Calculated properties

Formula, Space group, Case, Method, Long-time d-shell moment in the paramagnet (maximum over sites) [Bohr magnetons], Largest unscreened (instantaneous) d-shell local moment [Bohr magnetons]
FeGa3, P42/mnm, "Sc substituting for Ga (2-fold site), 1 in 24", PBEsol+DMFT, 0.094, 1.695
Hf2ZrCr2N5, R-3m, -, PBEsol+DMFT, 2.721, 2.992
gamma TiAl, -, -, PBEsol+DMFT, 0.308, 1.658
Mn8Si (110) surface, I4/mmm, d_slab = 5.2 Å, PBEsol+DMFT, 2.999, 3.288